Nb1 Sc1 Zn17 (No. 160) by DFT (r2SCAN) => reflection dip wavelength λ_dip 540 nm, R at the reflectance dip 55 %
Ca1 La3 Pd8 (No. 160) by DFT (r2SCAN) => reflection dip wavelength λ_dip 520 nm, R at the reflectance dip 48 %
V2Mo6Cr (P-3m1) by DFT (r2SCAN) => reflection dip wavelength λ_dip 420 nm, R at the reflectance dip 56 %
Ni2 Sc1 Sn1 (No. 194) by DFT (r2SCAN) => reflection dip wavelength λ_dip 490 nm, R at the reflectance dip 40 %